Computed values

r²SCAN run on Zr3VFe8 (space group R3m) finished: ωp = 2.76 eV, rms band velocity at the Fermi level = 2.28 ×10⁵ m/s, figure of merit ρ0λ = 17.6 ×10⁻¹⁶ Ω m², ωp,min = 2.48 eV, largest intraband plasma frequency = 2.89 eV, product of resistivity and electron mean free path along the most favourable axis = 16.0 ×10⁻¹⁶ Ω m²
r²SCAN run on YCo4Si (space group P-6m2) finished: ωp = 4.25 eV, rms band velocity at the Fermi level = 4.14 ×10⁵ m/s, figure of merit ρ0λ = 13.3 ×10⁻¹⁶ Ω m², ωp,min = 3.75 eV, largest intraband plasma frequency = 5.10 eV, product of resistivity and electron mean free path along the most favourable axis = 13.1 ×10⁻¹⁶ Ω m²
r²SCAN run on ScMg2Ag (space group Cmcm) finished: ωp = 3.65 eV, rms band velocity at the Fermi level = 3.98 ×10⁵ m/s, figure of merit ρ0λ = 15.8 ×10⁻¹⁶ Ω m², ωp,min = 3.60 eV, largest intraband plasma frequency = 3.67 eV, product of resistivity and electron mean free path along the most favourable axis = 15.2 ×10⁻¹⁶ Ω m²
r²SCAN run on MgNi3Si6 (space group R-3m) finished: ωp = 5.22 eV, rms band velocity at the Fermi level = 8.37 ×10⁵ m/s, figure of merit ρ0λ = 15.7 ×10⁻¹⁶ Ω m², ωp,min = 4.45 eV, largest intraband plasma frequency = 5.57 eV, product of resistivity and electron mean free path along the most favourable axis = 14.2 ×10⁻¹⁶ Ω m²
r²SCAN run on Fe3Rh4Zn (space group Pmmm) finished: ωp = 4.57 eV, rms band velocity at the Fermi level = 6.03 ×10⁵ m/s, figure of merit ρ0λ = 19.2 ×10⁻¹⁶ Ω m², ωp,min = 4.29 eV, largest intraband plasma frequency = 5.03 eV, product of resistivity and electron mean free path along the most favourable axis = 14.1 ×10⁻¹⁶ Ω m²
r²SCAN run on Sc2ZrC2 (space group R-3m) finished: ωp = 3.37 eV, rms band velocity at the Fermi level = 4.20 ×10⁵ m/s, figure of merit ρ0λ = 18.5 ×10⁻¹⁶ Ω m², ωp,min = 1.25 eV, largest intraband plasma frequency = 4.03 eV, product of resistivity and electron mean free path along the most favourable axis = 12.9 ×10⁻¹⁶ Ω m²
r²SCAN run on YCo2Ga5 (space group Immm) finished: ωp = 4.03 eV, rms band velocity at the Fermi level = 4.52 ×10⁵ m/s, figure of merit ρ0λ = 14.6 ×10⁻¹⁶ Ω m², ωp,min = 3.41 eV, largest intraband plasma frequency = 4.54 eV, product of resistivity and electron mean free path along the most favourable axis = 11.6 ×10⁻¹⁶ Ω m²
r²SCAN run on Y2ZrCu (space group P4/mmm) finished: ωp = 3.44 eV, rms band velocity at the Fermi level = 3.56 ×10⁵ m/s, figure of merit ρ0λ = 15.6 ×10⁻¹⁶ Ω m², ωp,min = 3.21 eV, largest intraband plasma frequency = 3.55 eV, product of resistivity and electron mean free path along the most favourable axis = 14.3 ×10⁻¹⁶ Ω m²
r2SCAN+U run on Cu6RhF12 (space group R-3) finished: ωp = 0.83 eV, rms band velocity at the Fermi level = 0.85 ×10⁵ m/s, figure of merit ρ0λ = 64.1 ×10⁻¹⁶ Ω m², ωp,min = 0.36 eV, largest intraband plasma frequency = 0.99 eV, product of resistivity and electron mean free path along the most favourable axis = 46.5 ×10⁻¹⁶ Ω m²
r²SCAN run on Mg2Au2Al (space group P4/mbm) finished: ωp = 7.11 eV, rms band velocity at the Fermi level = 10.7 ×10⁵ m/s, figure of merit ρ0λ = 11.0 ×10⁻¹⁶ Ω m², ωp,min = 6.97 eV, largest intraband plasma frequency = 7.40 eV, product of resistivity and electron mean free path along the most favourable axis = 9.96 ×10⁻¹⁶ Ω m²
r²SCAN run on SrAg8In3 (space group R3m) finished: ωp = 4.79 eV, rms band velocity at the Fermi level = 6.08 ×10⁵ m/s, figure of merit ρ0λ = 14.8 ×10⁻¹⁶ Ω m², ωp,min = 4.29 eV, largest intraband plasma frequency = 5.02 eV, product of resistivity and electron mean free path along the most favourable axis = 13.5 ×10⁻¹⁶ Ω m²
r²SCAN run on Sr2CaLa (space group P4mm) finished: ωp = 1.80 eV, rms band velocity at the Fermi level = 2.80 ×10⁵ m/s, figure of merit ρ0λ = 47.7 ×10⁻¹⁶ Ω m², ωp,min = 0.50 eV, largest intraband plasma frequency = 2.18 eV, product of resistivity and electron mean free path along the most favourable axis = 32.9 ×10⁻¹⁶ Ω m²
r²SCAN run on MoCo2Ru (space group P4/mmm) finished: ωp = 5.74 eV, rms band velocity at the Fermi level = 5.18 ×10⁵ m/s, figure of merit ρ0λ = 8.13 ×10⁻¹⁶ Ω m², ωp,min = 5.67 eV, largest intraband plasma frequency = 5.88 eV, product of resistivity and electron mean free path along the most favourable axis = 7.47 ×10⁻¹⁶ Ω m²
r²SCAN run on La4Mg3Ga (space group P4/mmm) finished: ωp = 2.38 eV, rms band velocity at the Fermi level = 2.51 ×10⁵ m/s, figure of merit ρ0λ = 25.5 ×10⁻¹⁶ Ω m², ωp,min = 1.79 eV, largest intraband plasma frequency = 2.63 eV, product of resistivity and electron mean free path along the most favourable axis = 22.0 ×10⁻¹⁶ Ω m²
r2SCAN+rVV10 run on Cs5PdAs2 (space group P63/mmc) finished: ωp = 0.79 eV, rms band velocity at the Fermi level = 1.25 ×10⁵ m/s, figure of merit ρ0λ = 111 ×10⁻¹⁶ Ω m², ωp,min = 0.59 eV, largest intraband plasma frequency = 1.09 eV, product of resistivity and electron mean free path along the most favourable axis = 64.1 ×10⁻¹⁶ Ω m²
r²SCAN run on CoRh2 (space group Cm) finished: ωp = 5.13 eV, rms band velocity at the Fermi level = 3.53 ×10⁵ m/s, figure of merit ρ0λ = 7.45 ×10⁻¹⁶ Ω m², ωp,min = 4.59 eV, largest intraband plasma frequency = 6.04 eV, product of resistivity and electron mean free path along the most favourable axis = 5.74 ×10⁻¹⁶ Ω m²
r²SCAN run on Pd3SbAs (space group C2/m) finished: ωp = 3.69 eV, rms band velocity at the Fermi level = 5.40 ×10⁵ m/s, figure of merit ρ0λ = 21.1 ×10⁻¹⁶ Ω m², ωp,min = 3.07 eV, largest intraband plasma frequency = 4.13 eV, product of resistivity and electron mean free path along the most favourable axis = 17.3 ×10⁻¹⁶ Ω m²
r2SCAN+rVV10 run on Bi4AuTe7 (space group P-3m1) finished: ωp = 1.61 eV, rms band velocity at the Fermi level = 2.39 ×10⁵ m/s, figure of merit ρ0λ = 51.1 ×10⁻¹⁶ Ω m², ωp,min = 1.00 eV, largest intraband plasma frequency = 1.84 eV, product of resistivity and electron mean free path along the most favourable axis = 40.7 ×10⁻¹⁶ Ω m²
r²SCAN run on Ag2Zn3Ga3 (space group C2/m) finished: ωp = 6.84 eV, rms band velocity at the Fermi level = 10.9 ×10⁵ m/s, figure of merit ρ0λ = 12.2 ×10⁻¹⁶ Ω m², ωp,min = 5.41 eV, largest intraband plasma frequency = 7.95 eV, product of resistivity and electron mean free path along the most favourable axis = 9.56 ×10⁻¹⁶ Ω m²
r²SCAN run on ScNbCoRu (space group P4mm) finished: ωp = 3.71 eV, rms band velocity at the Fermi level = 3.39 ×10⁵ m/s, figure of merit ρ0λ = 14.0 ×10⁻¹⁶ Ω m², ωp,min = 3.01 eV, largest intraband plasma frequency = 4.02 eV, product of resistivity and electron mean free path along the most favourable axis = 12.5 ×10⁻¹⁶ Ω m²
r²SCAN run on Sc2Cr4Si5 (space group Ibam) finished: ωp = 1.50 eV, rms band velocity at the Fermi level = 1.49 ×10⁵ m/s, figure of merit ρ0λ = 34.7 ×10⁻¹⁶ Ω m², ωp,min = 1.01 eV, largest intraband plasma frequency = 2.11 eV, product of resistivity and electron mean free path along the most favourable axis = 18.3 ×10⁻¹⁶ Ω m²
r²SCAN run on ordered LaGe0.5Si0.5 (space group Pmc21) finished: ωp = 2.51 eV, rms band velocity at the Fermi level = 2.97 ×10⁵ m/s, figure of merit ρ0λ = 25.8 ×10⁻¹⁶ Ω m², ωp,min = 2.06 eV, largest intraband plasma frequency = 3.21 eV, product of resistivity and electron mean free path along the most favourable axis = 17.7 ×10⁻¹⁶ Ω m²
r²SCAN run on TaRhAu (space group Imm2) finished: ωp = 3.47 eV, rms band velocity at the Fermi level = 4.33 ×10⁵ m/s, figure of merit ρ0λ = 18.8 ×10⁻¹⁶ Ω m², ωp,min = 2.56 eV, largest intraband plasma frequency = 4.37 eV, product of resistivity and electron mean free path along the most favourable axis = 10.9 ×10⁻¹⁶ Ω m²
r²SCAN run on Ca3Zn2Si2 (space group C2/m) finished: ωp = 3.24 eV, rms band velocity at the Fermi level = 4.74 ×10⁵ m/s, figure of merit ρ0λ = 24.1 ×10⁻¹⁶ Ω m², ωp,min = 1.93 eV, largest intraband plasma frequency = 4.02 eV, product of resistivity and electron mean free path along the most favourable axis = 15.7 ×10⁻¹⁶ Ω m²